r2SCAN + SOC predicts that LiBiI4 (P2/m) has a valence-band spin splitting of 0.00 meV, a valence-band spin-splitting strength αv of 0.00 eV Å, a conduction-electron spin splitting of 0.00 meV and a spin-splitting coefficient α for conduction electrons of 0.00 eV Å.
r²SCAN predicts that Y2Cu3Ga4Al (P-4m2, no. 115) has a Fermi-level density of states of 0.32 per eV per atom.
r²SCAN gives NpC (R-3m, no. 166) an imaginary part of the dielectric constant due to interband transitions at 0.5 eV of 31, an imaginary part of the dielectric constant due to interband transitions at 0.75 eV of 23, an imaginary part of the dielectric constant due to interband transitions at 1 eV of 20, an imaginary part of the dielectric constant due to interband transitions at 1.25 eV of 17, an imaginary part of the dielectric constant due to interband transitions at 1.5 eV of 14 and an imaginary part of the dielectric constant due to interband transitions at 2 eV of 17.
r²SCAN gives Mn4FeGe (Cmmm, no. 65) a closest Mn–Fe contact distance of 2.59 angstrom, a closest Mn–Ge contact distance of 2.59 angstrom and a NN Mn–Mn separation of 2.59 angstrom.
r²SCAN gives Na4Zn2GeSi (Amm2) a size of the Ge NMR quadrupolar coupling CQ of 5.82 MHz, a maximum germanium nuclear quadrupole resonance (NQR) frequency of 0.970 MHz, a principal EFG component Vzz at the Si site of 0.54 ×10²¹ V/m² and an EFG asymmetry parameter η at the Si site of 0.20.
r2SCAN+rVV10 predicts that C8H10Cl2O4Pb2 (P2_1/c, no. 14) has a principal EFG component Vzz at the Pb site of 11.1 ×10²¹ V/m², an EFG asymmetry parameter η at the Pb site of 0.45, a principal EFG component Vzz at the Cl site of -3.61 ×10²¹ V/m², an EFG asymmetry parameter η at the Cl site of 0.37, a size of the Cl NMR quadrupolar coupling CQ of 7.13 MHz and a maximum chlorine nuclear quadrupole resonance (NQR) frequency of 3.65 MHz.
r2SCAN shifted to the HSE06 gap gives Li3Nb4O12 (P1, no. 1) a refractive index extrapolated to infinite wavelength of 2.22, an ε_inf of 4.92, a n(589 nm) of 2.43, a birefringence in the long-wavelength limit of 0.119, a birefringence Δn at 589 nm of 0.224 and an E_onset (direct absorption, α = 1/μm) of 2.15 eV.
r²SCAN predicts that Fe5Ir6Ga (Cmmm, no. 65) has an average volume of iron atoms by Bader partitioning of 9.2 Å³, an average volume of iridium atoms by Bader partitioning of 17.7 Å³ and an average volume of gallium atoms by Bader partitioning of 9.7 Å³.
r²SCAN gives Ba4GaBi (C2/c) a barium 5p occupation number per atom of 6.0, a normalized first moment of the occupied Ba 5p projected density of states about EF of -14.50 eV, a gallium 4s occupation number per atom of 1.7, a normalized first moment of the occupied Ga 4s projected density of states about EF of -5.30 eV, a gallium 4p occupation number per atom of 3.4 and a normalized first moment of the occupied Ga 4p projected density of states about EF of -0.62 eV.
r²SCAN gives RhPdSb4 (P2_1/c, no. 14) a mean atomic volume of 22.7 Å³/atom.
r2SCAN+U gives Sr6InCr(BO3)6 (R-3, no. 148) a mean Bader charge on strontium atoms of 1.65 e, a mean Bader charge on indium atoms of 2.03 e, a mean Bader charge on chromium atoms of 1.92 e, a mean Bader charge on boron atoms of 2.39 e and a mean Bader charge on oxygen atoms of -1.57 e.
r²SCAN gives MgNiGa6 (R-3m, no. 166) an elastic constant C11 of 125 GPa, an elastic constant C12 of 48.3 GPa, an elastic constant C13 of 50.7 GPa, an elastic constant C33 of 78.8 GPa, an elastic constant C44 of 25.4 GPa and an elastic constant C14 of -15.0 GPa.
r²SCAN predicts that SrPd2In2 (C2/m, no. 12) has a calculated VBM–CBM gap of 0.00 eV.
r²SCAN gives Hf6AlN (R-3, no. 148) a Hf 5d contribution to N(EF) in states per eV per Hf atom of 0.88, an Al 3p contribution to N(EF) in states per eV per Al atom of 0.17 and a N 2p contribution to N(EF) in states per eV per N atom of 0.095.
r²SCAN predicts that CaY2ScS4 (P2/m, no. 10) has an elastic constant C11 of 159 GPa, an elastic constant C12 of 46.0 GPa, an elastic constant C13 of 62.3 GPa, an elastic constant C22 of 158 GPa, an elastic constant C23 of 64.3 GPa and an elastic constant C33 of 142 GPa.
r²SCAN predicts that YCuAuSi2 (I-4m2, no. 119) has an average volume of yttrium atoms by Bader partitioning of 15.3 Å³, an average volume of copper atoms by Bader partitioning of 13.7 Å³, an average volume of gold atoms by Bader partitioning of 22.5 Å³ and an average volume of silicon atoms by Bader partitioning of 16.7 Å³.
r²SCAN predicts that LaYPd4Ga2 (P-6m2, no. 187) has a plasma energy ħω_p of 4.73 eV, a r.m.s. Fermi speed of 5.94 ×10⁵ m/s, a resistivity–mean free path product (ρλ) of 13.9 ×10⁻¹⁶ Ω m², a lowest Drude plasma frequency of 3.23 eV, a maximum plasma energy ħω_p of 5.33 eV and an electrical resistivity times electron mean free path (ρ·λ) for transport along the best axis of 11.3 ×10⁻¹⁶ Ω m².
r²SCAN gives KTlO2 (R-3m) a potassium 3p occupation number per atom of 5.9, a mean energy of the filled potassium 3p states measured from the valence band edge of -12.18 eV, a thallium 6s occupation number per atom of 0.8, a mean energy of the filled thallium 6s states measured from the valence band edge of -4.74 eV, a thallium 6p occupation number per atom of 0.7 and a mean energy of the filled thallium 6p states measured from the valence band edge of -2.21 eV.
HSE predicts that LaGdCu2O2Te2 (P4mm, no. 99) has a calculated VBM–CBM gap of 2.13 eV.
r2SCAN+U predicts that BaV(AsO4)2 (C2/m, no. 12) has an electron density-of-states effective mass of 9.2 m_e, a Nc at 300 K of 7e+20 per cm³, a ΔE to next CB (same spin) of 0.05 eV, an effective mass of a hole (m*h) of 5.0 m_e, an effective hole mass for density of states calculations of 4.4 m_e and an effective valence band density of states (300 K) of 2.3e+20 per cm³.
r²SCAN gives MgTa4Ir5 (P4/mmm, no. 123) a Ta 5d contribution to N(EF) in states per eV per Ta atom of 1.07 and an Ir 5d contribution to N(EF) in states per eV per Ir atom of 0.46.
r²SCAN predicts that ScTaRh2Bi2 (Pmn21) has a closest Ta–Rh contact distance of 2.53 angstrom, a closest Rh–Bi contact distance of 2.69 angstrom and a closest Sc–Rh contact distance of 2.77 angstrom.
r²SCAN predicts that Sc4IrPd2Sn (R-3m, no. 166) has an optical absorption per unit volume of a small spherical particle in water between 400 and 700 nm of 20 μm²/μm³ and an optical absorption per unit volume of a small spherical particle in water between 700 and 1350 nm of 6.6 μm²/μm³.
r²SCAN gives Fe2Ir (Cmcm, no. 63) (remark: metallic, and in good metals electrons carry most of the heat) a Wiedemann–Franz estimate of the electron thermal conductivity in PBEsol at 300 K of 39 W m-1 K-1, a Pugh's ratio B/G of 2.14, a compressional wave velocity of 5.28 km/s, a shear-wave speed cs of 2.83 km/s, an average elastic wave velocity vm of 3.16 km/s, a Debye temperature of 400 K and a minimum lattice contribution to the thermal conductivity of 1.1 W m-1 K-1.